Simulation summary

a freestanding (100)-oriented ZrO<sub>2</sub> thin film 6 cation layers thick, cut from the ferroelectric orthorhombic Pca2_1 phase (polar axis [001], NH<sub>3</sub>-covered surfaces (1 NH<sub>3</sub>/26 Å² each)) was studied in r2SCAN+rVV10 (remark: not checked against measurements), where its average bond length in cation layer 1 from the surface (averaged over both surfaces) equals 2.133 Å, its average bond length in cation layer 2 from the surface (averaged over both surfaces) equals 2.140 Å and its average bond length in cation layer 3 from the surface (averaged over both surfaces) equals 2.145 Å.

a freestanding (101)-oriented HfO<sub>2</sub> thin film 7 cation layers thick, cut from the ferroelectric orthorhombic Pca2_1 phase (polar c axis, bare surfaces) was studied in r2SCAN+rVV10 (remark: not checked against measurements; it may have no barrier to the lower form; only metastable), where its average bond distance in metal layer 1 counting from the positively polarised surface equals 2.061 Å, its average bond distance in metal layer 2 counting from the positively polarised surface equals 2.119 Å, its average bond distance in metal layer 3 counting from the positively polarised surface equals 2.124 Å, its average bond distance in metal layer 4 counting from the positively polarised surface equals 2.118 Å, its average bond distance in metal layer 5 counting from the positively polarised surface equals 2.127 Å and its average bond distance in metal layer 6 counting from the positively polarised surface equals 2.101 Å.

Within r2SCAN+rVV10, a vacuum-separated Hf<sub>0.5</sub>Zr<sub>0.5</sub>O<sub>2</sub> (112) slab containing 8 cation planes and constructed from the tetragonal structure (space group P42/nmc) (Miller indices referred to a 3.6 × 3.6 × 5.2 Å cell, alternating Hf and Zr planes, 4 H<sub>2</sub>O adsorbed per 37 Å² cell on each surface) (remark: not checked against measurements; it may have no barrier to the lower form; only metastable) is found to have an average bond length in cation layer 1 from the surface (averaged over both surfaces) of 2.176 Å, an average bond length in cation layer 2 from the surface (averaged over both surfaces) of 2.109 Å, an average bond length in cation layer 3 from the surface (averaged over both surfaces) of 2.145 Å and an average bond length in cation layer 4 from the surface (averaged over both surfaces) of 2.143 Å.